Calculated properties

HNEt2 adsorbed on bare cubic TaN(100), distorted, coverage 0.65 per nm², intact by vdW-DF2 (remark: the thin slab distorts; the surface is metastable, as it has a lower form) → shortest N(adsorbate)-Ta(surface) bond length 2.46 Å